First-principles data

crystal & symmetry & case & theory & remark & result \\
\hline
gallium monoarsenide & - & substitutional W on the Ga site (W$_\text{Ga}$) & r2SCAN with HSE06 band edges & - & most positive thermodynamically stable charge state 1 e; lower limit of the stable charge states -1 e \\
gas-phase dissociative electron attachment e⁻ + SiMe3Cl → SiMe3 + Cl⁻ & - & - & ωB97M-V//ωB97X-D3(BJ) & not checked against measurements & reaction threshold energy from thermochemistry at 0 K 1.57 eV \\
gas-phase reaction HfF4(CO) → HfF4 + CO & - & - & PBE0-D3(BJ) & not checked against measurements & bond strength as the dissociation enthalpy at T = 298 K 27.1 kJ/mol; entropy of reaction, ΔS$_{rxn}$ (T = 298 K, P = 1 bar) 122 J/(mol K) \\
gas-phase dissociative ionization e⁻ + Ti(MeCp)Br3 → TiBr3 + MeCp⁺ + 2 e⁻ & - & - & r2SCAN-D4//ωB97X-D3(BJ) & not checked against measurements; a ground state's spin is unsure & reaction threshold energy from thermochemistry at 0 K 11.07 eV \\
nickel disilicide & Fm$\bar{3}$m & free-standing (100) nanofilm (thickness 1.26 nm), 9-atomic-layer slab, Si termination on both surfaces, 300 K, current ∥ [011] & PBEsol on rescaled r2SCAN geometries & not checked against measurements & ballistic conductance per unit width 12.2 G₀/nm; ballistic conductance per unit cross-sectional area 0.752 ×10¹⁵ S/m²; ballistic conductance per unit area normalised by its bulk value 1.29; conductivity normalised by its bulk value at the same constant τ 1.36 \\
bilayer of WSSe (S-W-Se from the bottom) on WSe2 sliding from AbA BcB to AbA CaC stacking & - & site letters run upward, cations lowercase and anions uppercase, layers constrained to equal in-plane lattice constants & r2SCAN+rVV10 & not checked against measurements & in-plane lattice parameter a 3.268 Å; isotropic in-plane strain imposed on the WSe$_2$ layer -1.06 %; biaxial strain of the WSSe (S-W-Se from the bottom) layer 0.97 %; magnitude of the electrostatic potential step across a lone WSSe layer on this lattice 0.706 V; change in the electrostatic potential discontinuity, top-side minus bottom-side vacuum 112.7 mV; switchable out-of-plane polarization P_2D (half the absolute change in dipole per area) 0.499 pC/m \\
amorphous ternary oxide containing indium and gallium in a mole ratio of 1 to 1 & - & O atom (bonded to 1 In and 2 Ga; 3.57 Å from the defect) at interstitial H (charge +1; as a hydroxyl; nearest metals In at 2.7 Å, In at 2.7 Å, In at 2.9 Å, Ga at 2.9 Å and In at 3.0 Å) & DFT (r2SCAN) & such values missed their lab check; a learned potential made the glass & oxygen-17 quadrupolar coupling C_Q 5.67 MHz; asymmetry parameter of the nuclear quadrupole interaction 0.33 \\
Mg-doped monoclinic ZrO$_2$ (P21/c) with Mg on 3.12% of cation sites and charge-compensating vacancies on 1.56% of O sites & - & Zr$_{31}$MgO$_{63}$ SQS supercell, one configuration, matched to the polar phase's (001) plane at 0% biaxial strain, own lowest-energy orientation & r2SCAN+rVV10 & - & Z*(Mg), mean 2.28 e; Z*(Zr), mean 5.26 e; Z*(O), mean -2.62 e \\
elemental ruthenium & P6$_3$/mmc & free-standing (10$\bar{1}$0) nanofilm (thickness 3.05 nm), 26 atomic planes, top and bottom Ru-terminated and truncated 0.78 Å above the next plane, [1$\bar{2}$10] transport at 300 K & RPBE on rescaled r2SCAN geometries & not checked against measurements; functionals differ widely on its moments & ballistic conductance per unit width for a Fermi level shift of -0.2 eV 51.0 G₀/nm; ballistic conductance per unit width for a Fermi level shift of -0.1 eV 50.6 G₀/nm; ballistic conductance per unit width for a Fermi level shift of +0.1 eV 48.9 G₀/nm; ballistic conductance per unit width for a Fermi level shift of +0.2 eV 51.8 G₀/nm \\
amorphous InGaZnO_x (In/Ga/Zn molar ratio 2/2/1) & - & O atom (bonded to 1 In, 2 Ga and 1 Zn at 1.85 to 2.62 Å), melt-quench model no. 6, without defects & DFT (r2SCAN) & such values missed their lab check; a learned potential made the glass & oxygen-17 quadrupolar coupling C_Q -4.06 MHz; asymmetry parameter of the nuclear quadrupole interaction 0.46 \\
gas-phase reaction BF3(PMe3) → BF3 + PMe3 & - & - & ωB97M(2)//PBE0-D3(BJ) & this method missed its lab check & bond strength as the dissociation enthalpy at T = 298 K 61.9 kJ/mol \\
Ni2Al3 & P-3m1 & D513 structure & DFT (r2SCAN) & - & Bader charge of Al (on the site beside 5 Ni and 6 Al) 1.73 e; Bader charge of Ni (on the site beside 8 Al and 3 Ni) -2.65 e; Bader charge of Al (on the site beside 6 Ni and 6 Al) 1.84 e \\
bare β-Si3N4(0001) & - & Ru atom (bonded to H and 9 C, and to Si of the surface) of intact adsorbed RuCp2, coverage 0.67 per nm² & r2SCAN on r2SCAN+rVV10 geometries & the surface is metastable, as it has a lower form; partly dissociated, with a bond stretched by over 18%; less sure, as electrons probably drifted into a level that the hole pulls down & final-state Bader charge of Ru, including the core-hole charge 0.19 e; increase in the adsorbate's Bader electron population with the core hole (an overestimate of the charge transfer) 0.44 \\
CH$_3$-functionalized a-SiO$_2$ with 4.1 Si-CH$_3$ sites per nm² & - & surface O atom (bonded to Si, and to Al of the adsorbate; 0.4 Å below the adsorbate-free surface's top heavy atom) beside reacted AlMe3 (split into C2H6Al (on O) and CH3 (on Si)), adsorbed at an areal density of 0.69/nm² & HSE06 ΔSCF on r2SCAN+rVV10 geometries & its lab check passed, but had no case like this; one small patch, and a learned potential made the glass; other products may be lower & O 1s BE (vs. E$_{vac}$ of the adsorbate-free surface, one-point calibration to experiment) 536.25 eV; O 1s chemical shift referenced to the substrate's own O 1s line -1.03 eV \\
bare W(100) slab & - & one impact of a neutral 8 eV He atom, incidence: normal, impact parameters: 1.16 Å and 1.63 Å (two first-layer W atoms), slab temperature: 0 K, depth origin: topmost host atom, positive downward & r2SCAN molecular dynamics & one trajectory, not a mean & potential energy gain after 85.3 fs 0.61 eV \\
β-gallia & C2/m & substitutional Cr on the Ga site (Cr$_\text{Ga}$), at the Ga site with 6 O neighbors (average distance 2.00 Å), spin moment 1 μB in the +2 charge state and 2 μB in the +1 charge state, with the +2 charge state in a metastable structure & DD-r2SCAN & may be a broken-symmetry spin state; such values missed their lab check & 0 K emission peak width (FWHM) for capture of a CBM electron by the +2 charge state 0.67 eV \\
O interstitial (O_i) near the interface, o-HfO$_2$(100) on a-SiO$_2$ & - & site in a-SiO$_2$ at 6.2 Å from interface no. 2, coordinated by 2 Si in the 0 state and by 2 Si in the -2 state & hybrid DFT (HSE06) & one site in one model; a metastable level; the defect moves or rebonds away from this site; its depth differs with its charge; this method missed its lab check; includes rebonding & mass-weighted displacement ΔQ between charge states 0 and -1 25.7 amu^½ Å \\
amorphous organosilicate dielectric (SiCOH) containing one -CH3 group per silicon atom (simulated as Si$_{22}$C$_{22}$O$_{33}$H$_{66}$) & - & reaction Si-O + H2 → Si-H + H-O of one molecule with one Si-O bond, one site selected for low final-state energy, d(Si–O) = 1.63 Å, ∠Si–O–Si = 135°, attacked Si with 3 O and 1 C neighbors, leaving O with 2 Si & transition-state theory on r2SCAN+rVV10 & not checked against measurements; the glass is a bond-switching model; may be several orders of magnitude too high; no tunnelling or back reaction & base-10 logarithm of the unimolecular rate constant in s⁻¹ for reaction of the pre-reactive complex at 25 °C -26.3; log₁₀ of the pseudo-first-order rate constant per bond in s⁻¹, in equilibrium with gas at 1 bar and 25 °C -37.0 \\
zirconium disilicide & Cmcm & Si–vacancy pair on the Zr sublattice & RPBE & the same calculation in r2SCAN missed its lab check on diffusion in compounds; a lower path may exist & E$_m$ (∥ a) 2.80 eV; Q$_a$ (E$_f$ + E$_m$), stoichiometric crystal at 300 °C 5.41 eV; diffusion barrier along [100] with the lowest metastable state along the pathway as the energy zero 2.76 eV; migration energy E$_m$ (∥ b) 4.76 eV; activation energy for diffusion along b (formation + migration), stoichiometric crystal at 300 °C 7.37 eV; b-direction migration barrier E$_m$ (reference: lowest metastable intermediate on the path) 4.72 eV \\
formation of Ni(TMEDA)Cl* and AlH(CH$_3$)$_2$Cl* from Ni(TMEDA)Cl$_2$* and AlH(CH$_3$)$_2$* over Al/Ni-terminated NiAl(110) & - & tmeda: tetramethylethylenediamine & optB88-vdW//rev-vdW-DF2 & this method puts whole depositions too far uphill & reaction energy at infinite separation of the adsorbed species -0.67 eV \\
layered hexagonal (held flat) Al0.75Sc0.25N with B on 4.17% of the cation sites & - & stress-free, one quasi-random Al34Sc12B2N48 cell & DFT (LDA) & not checked against measurements & energy relative to the wurtzite phase 90.2 meV per formula unit \\
bare platinum(111) & - & reaction [C2H3O2]* + MoCl5 → Cl* + [C2H3O2]MoCl4* at a full inhibitor layer of acetic acid (bound by AcOH → C2H3O2* + ½ H2; 7.2 per nm²), surface cell area 1.67 nm² & rev-vdW-DF2//r2SCAN+rVV10 & not checked against measurements; an unconfirmed saddle & ΔE$_{TS}$ (vs. separated reactants) 1.62 eV \\
reaction 3/2 Al(CH3CH(CH2)CH3)3(g) + CoCp2(g) → CoAl(s) + 1/2 AlCp(g) + 3/2 CpH(g) + 3/2 CH3CH(CH3)CH3(g) + 3 CH3C(CH2)CH3(g) & - & - & rev-vdW-DF2 & this method missed its lab check, putting depositions too far uphill & ΔE$_{rxn}$ (electronic) -0.23 eV; Δ$_r$G at 200 °C, p$_i$ = 1 bar for every gas -3.29 eV; Δ$_r$G at 300 °C, p$_i$ = 1 bar for every gas -3.89 eV; Δ$_r$G at 400 °C, p$_i$ = 1 bar for every gas -4.47 eV \\
a-HfO$_2$ with a surface OH coverage of 6.7 per nm² & - & reaction [C4H9O3P]H* + Hf(OtBu)4 → [C4H9O3P]Hf(OtBu)3* + tBuOH (Hf(OtBu)4 = tetrakis(tert-butoxo)hafnium) at a full inhibitor layer of butylphosphonic acid (bound by BuPO3H2 + OH* → PC4H10O3* + H2O; 3.3 per nm²), less one molecule per cell,, at a gas pressure of 10 Pa, in a 1.19 nm² simulation cell & transition-state theory on ωB97M-V//r2SCAN+rVV10 & not checked against measurements; one patch of a glass that a learned potential made; other bonds change too; with estimated vibrations & log10 of the rate constant of the reverse reaction in s⁻¹ at 250 °C 7.2; k$_B$ T² d ln k$_{des}$/dT for the gaseous product at 250 °C 0.78 eV; base-10 logarithm of the product desorption rate constant in s⁻¹ at 250 °C 11.6 \\